Simulation summary

Compound, Case, Method, Remark, Lower bound on the magnitude of the transition-state imaginary frequency [cm^-1]
α-quartz SiO2(0001) with 9.7 geminal silanols per nm², "etch step (*O)2SiF2 + HF(g) + HF(g) → (*O)SiF3 + *OH + HF(g) (HF breaking the Si-O back bond, with a second HF as the proton's relay), 1.44 nm² cell", r2SCAN+rVV10, the saddle covers only a later part of the step, 57